wurtzite InSb (P63mc), (10-10) surface, 15.9 Å film by PBE (remark: doubtful: it includes the strain energy of another functional's geometry) => E_surf 0.3 J m-2